According to HSE06, a near-interface Ge vacancy in pseudomorphic Ge on Si(001) (0.7 Å into the Ge from interface 1, at a site bonded to 2 Ge + 2 Si) (remark: one site in one model) has a net spin moment (charge state -2) of 0.00 μB and a shortest distance across the vacancy, Si-Si (charge state -2) of 2.71 Å.
According to HSE06, C substituting for O, with H added, near the a-Al2O3/a-InGaZnO4 interface (3.5 Å deep in a-InGaZnO4, measured from interface 2) (remark: one site in one model) has a net spin moment (charge state +4) of 1 μB and a largest Hirshfeld spin of one atom, on In (charge state +4) of 0.26 μB.
According to HSE06, a Si dangling bond (backed by three C) with added NH2 near the interface of nitrided SiO2 on the polar faces of 4H-SiC (Si-face 4H-SiC(0001)/nitrided SiO2 interface 1, 0.7 Å on the 4H-SiC side) (remark: one site in one model; the passivant also bonds to other atoms; its rebonding leaves an atom further out short of a bond; its depth differs with its charge) has a net spin moment (charge state +1) of 1 μB and a largest Hirshfeld spin of one atom, on Si (charge state +1) of 0.38 μB.
At the HSE06 level, HfO2/GaAs(110) interface with a nearby oxygen vacancy (0.8 Å into the amorphous HfO2 from interface 1, the upper (110) face of GaAs against HfO2, at a site bonded to 1 Ga + 2 Hf) (remark: one site in one model) shows a net spin moment (charge state -1) of 1 μB, a shortest distance across the vacancy, Ga-Hf (charge state -1) of 3.00 Å and a largest Hirshfeld spin of one atom, on Ga (charge state -1) of 0.27 μB.
According to HSE06, an O vacancy near the interface of amorphous La2O3 on amorphous HfO2 (0.4 Å into the amorphous HfO2 from interface 2, at a site bonded to 3 Hf + 1 La) (remark: one site in one model) has a net spin moment (charge state 0) of 0.00 μB and a shortest distance across the vacancy, Hf-Hf (charge state 0) of 3.27 Å.
According to rev-vdW-DF2 on r2SCAN+rVV10 geometries, one H atom on free-standing monolayer h-BN with a Stone-Wales defect (the relaxed defect's two sides differ, and one is called the upper, where it lands from above) (remark: the atom heals the defect) has a net spin moment of 1 μB.
According to HSE06, an O vacancy with added Cl near the interface of orthorhombic Hf0.5Zr0.5O2(100) on amorphous Al2O3 (0.0 Å into the amorphous Al2O3 from interface 1) (remark: one site in one model) has a net spin moment (charge state -2) of 1 μB, a length of the Cl atom's shortest bond, to Al (charge state -2) of 2.319 Å, an intrinsic atomic orbital (IAO) charge of the Cl atom (charge state -2) of -0.01 e and a largest Hirshfeld spin of one atom, on Zr (charge state -2) of 0.39 μB.
At the HSE06 level, an O vacancy near the interface of Si2N2O on Si(001) (4.0 Å into the amorphous Si2N2O from interface 1, at a site bonded to 2 Si) (remark: one site in one model) shows a net spin moment (charge state +1) of 1 μB, a shortest distance across the vacancy, Si-Si (charge state +1) of 4.16 Å and a largest Hirshfeld spin of one atom, on Si (charge state +1) of 0.59 μB.
According to HSE06, an As vacancy with extra H near the In-terminated InAs(001)/Al2O3 interface (2.0 Å into InAs from interface 1 (cation-terminated top (001) face of InAs, in contact with Al2O3)) (remark: one site in one model; its depth differs with its charge) has a net spin moment (charge state +1) of 1 μB, a length of the H atom's shortest bond, to In (charge state +1) of 2.001 Å, an intrinsic atomic orbital (IAO) charge of the H atom (charge state +1) of -0.17 e and a largest Hirshfeld spin of one atom, on In (charge state +1) of 0.45 μB.
According to HSE06, a complex of hydrogen with silicon-site phosphorus close to where Si4O5N2 meets (001)-oriented Si (3.5 angstroms inside the silicon from interface 1) (remark: one site in one model) has a net spin moment (charge state +1) of 1 μB and a largest Hirshfeld spin of one atom, on P (charge state +1) of 0.38 μB.
At the HSE06 level, an O vacancy with 2 N in place of 2 O beside it near the interface of SiO2 on the polar faces of GaN (0.7 Å into the amorphous SiO2 from interface 1, the Ga face, (0001), of GaN against SiO2) (remark: one site in one model; the defect moves or rebonds away from this site) shows a net spin moment (charge state -2) of 0.00 μB.
At the HSE06 level, N substituting for O near the SiO2/Al0.25Ga0.75N interfaces on both polar faces (5.5 Å inside the a-SiO2 layer, measured from interface 2 with the N-face (000-1) of Al0.25Ga0.75N, site bonded to 2 Si atoms) (remark: one site in one model) shows a net spin moment (charge state 0) of 1 μB, a length of the N atom's shortest bond, to Si (charge state 0) of 1.685 Å, an intrinsic atomic orbital (IAO) charge of the N atom (charge state 0) of -0.79 e and a largest Hirshfeld spin of one atom, on N (charge state 0) of 0.76 μB.
At the HSE06 level, N on O's site near the interface of amorphous HfO2 on amorphous InGaZn4O7 (2.8 Å into the amorphous HfO2 from interface 2, at a site bonded to 3 Hf + 1 Zn) (remark: one site in one model) shows a net spin moment (charge state +1) of 0.00 μB, a length of the N atom's shortest bond, to O (charge state +1) of 1.481 Å and an intrinsic atomic orbital (IAO) charge of the N atom (charge state +1) of -0.76 e.
According to HSE06+D3(BJ), interstitial H near the interface of amorphous Al2O3 on monolayer WSe2 (0.4 Å into the monolayer WSe2 from interface 2, bonded to 1 O at charge +1, bonded to 2 Al at charge -1) (remark: one site in one model; its depth differs with its charge) has a net spin moment (charge state +1) of 0.00 μB, a length of the H atom's shortest bond, to O (charge state +1) of 0.963 Å and an intrinsic atomic orbital (IAO) charge of the H atom (charge state +1) of 0.42 e.
According to r2SCAN, an excess La atom in non-crystalline Si4O5N2 (charge 0 e, most stable site in each amorphous cell, cell-averaged) (remark: a learned potential made the glass) has a net spin moment of 1 μB.
According to HSE06, Si_W+V_S defect complex in free-standing 2H-WS2 single layer (remark: such sites, shapes and spins missed their lab check) has a net spin moment (charge -1) of 1 μB, a distance from the Si atom to its nearest neighbour, S (charge -1) of 2.23 Å, a Bader charge of the Si atom (charge -1) of 2.32 e, a net spin moment (charge -2) of 0.0 μB, a distance from the Si atom to its nearest neighbour, S (charge -2) of 2.22 Å and a Bader charge of the Si atom (charge -2) of 2.33 e.
At the HSE06 level, an O vacancy near the interface of Hf0.5Zr0.5O2/SiO2 on Si(001) (1.0 Å into the amorphous SiO2 from interface 4, the lower (001) face of Si against SiO2, at a site bonded to 2 Si) (remark: one site in one model) shows a net spin moment (charge state +2) of 0.00 μB and a shortest distance across the vacancy, Si-Si (charge state +2) of 3.24 Å.
According to HSE06, a Ga vacancy with added H near the interface of amorphous SiO2 on β-Ga2O3(-201) (2.5 Å on the β-Ga2O3 side of interface 1) (remark: one site in one model) has a net spin moment (charge state +2) of 2 μB, a length of the H atom's shortest bond, to O (charge state +2) of 0.978 Å, an intrinsic atomic orbital (IAO) charge of the H atom (charge state +2) of 0.40 e and a largest Hirshfeld spin of one atom, on O (charge state +2) of 1.09 μB.
At the HSE06 level, interstitial H near the interface of amorphous La2O3 on amorphous SiO2 (3.5 Å into the amorphous SiO2 from interface 2, bonded to 1 O at charge +1, bonded to 1 Si at charge -1) (remark: one site in one model; its depth differs with its charge) shows a net spin moment (charge state -1) of 0.00 μB, a length of the H atom's shortest bond, to Si (charge state -1) of 1.472 Å and an intrinsic atomic orbital (IAO) charge of the H atom (charge state -1) of -0.20 e.
At the HSE06+D3(BJ) level, a V_S–NH complex near the a-HfO2/monolayer WS2 interface (located in the single layer of WS2, 1.5 Å off interface #1) (remark: one site in one model; the passivant doesn't stay bonded at the defect) shows a net spin moment (charge state +2) of 0.00 μB.
According to HSE06+D3(BJ), interstitial hydrogen near the interface between amorphous HfO2 and monolayer WSe2 (amorphous HfO2 layer, 4.0 Å away from interface 1, bonded to 1 oxygen when the charge is +1 and to 2 hafnium when it is -1) (remark: one site in one model) has a net spin moment (charge state -1) of 0.00 μB, a length of the H atom's shortest bond, to Hf (charge state -1) of 2.011 Å and an intrinsic atomic orbital (IAO) charge of the H atom (charge state -1) of -0.28 e.
According to HSE06, a (V_O + 2H) defect near the interface of orthorhombic Hf0.5Zr0.5O2(100) on an amorphous SiO2 layer (5.7 Å deep in a-SiO2, measured from interface 1) (remark: one site in one model; the passivant doesn't stay bonded at the defect) has a net spin moment (charge state +3) of 1 μB and a largest Hirshfeld spin of one atom, on Si (charge state +3) of 0.68 μB.
At the r2SCAN level, Ir_i in Si-rich a-SiN:H with 13 at.% H (charge q = 0, average of all cells) (remark: the glass is a bond-switching model) shows a net spin moment (at the transition state of migration) of 1 μB, a distance from Ir to its nearest atom (at the transition state of migration) of 1.62 Å and a strain energy of the glass (at the transition state of migration) of 5.16 eV.
At the HSE06 level, N substituting for O, with H added, near the a-SiO2/a-InGaZnO4 interface (6.3 Å deep in a-InGaZnO4, measured from interface 2) (remark: one site in one model) shows a net spin moment (charge state 0) of 0.00 μB.